r2SCAN+rVV10 predicts that a Pt atom occupying an Au lattice site (Pt_Au) in rubidium tetrachloroaurate [C2/c] (1 of 6 replaced) has a theoretical HOMO-LUMO energy gap ΔE_HL of 0.353 eV.
DFT-r2SCAN gives Ni substituting for Pt (next to 6 Pt and 6 Sc) in ScPt2 [Fddd] (1 in 16) a density of electronic states g(E) within roughly 0.4 eV on either side of the Fermi level of 0.349 states/eV per atom.
DFT-PBEsol predicts that SrCaPtAl (11-20) [R3m] (10.8 Å thick film) has a density of electronic states g(E) within roughly 0.2 eV on either side of the Fermi level of 0.776 states/eV per atom.
DFT-r2SCAN predicts that LaNi2GeSb (110) [P4/nmm] (4.3 Å thick film) has a surface energy σ of 1.10 J m⁻².
DFT-HSE06 predicts that Pb substituting for Y in rock-salt YN [Fm-3m] (1 in 16) has a theoretical largest energy gap near the Fermi level of 0.275 eV and a theoretical HOMO-LUMO energy gap ΔE_HL of 0.000 eV. Experiment gives undoped YN (Fm-3m) a band gap of 1.5 eV.
DFT-r2SCAN predicts that SrGeV2O8 [C2/m] (remark: doubtful) has an effective mass of electrons of 2.90 m₀.
DFT-HSE06 predicts that Ba2HgPSb (010) [P2_1/m] (11.7 Å thick film) has a valence band maximum below the vacuum level of 3.97 eV.
DFT-HSE06 gives RuCoCu (10-10) [P-3m1] (4.5 Å thick film) (remark: doubtful: the run may have ended in a false, metastable or unconverged electronic or spin state) a total magnetic moment per atom of 1.27 Bohr magnetons per atom.